Calculations on Sn5Ge11 (space group Pm) with DFT-r2SCAN yield a mean atomic volume of 27 Å³ per atom.